Formula  System  Method  Remark  Log10 of the uptake rate on TiN(100) over that on SiO2 (150 °C)  Log10 of the uptake rate on TiN(100) over that on SiO2 (250 °C)  Log10 of the uptake rate on TiN(100) over that on SiO2 (350 °C)
bare TiN(100) vs. amorphous SiO2 (4.1 OH nm⁻²)  initial uptake of RuO4 after the inhibitor 1,3-dimethylimidazol-2-ylidene (100 Pa; a full layer wherever it stays), precursor at 10 Pa  transition-state theory on optB88-vdW//r²SCAN+rVV10 (no better than guessing on published processes)  r2SCAN+rVV10 missed its lab check on sticking probabilities; first steps on ideal surfaces, not a film's selectivity; one patch of a glass that a learned potential made; the slab has a lower form; this approach missed its lab check on selectivity; uptake on SiO2 may be too high; uptake on TiN(100) is rough  9.3  8.2  7.5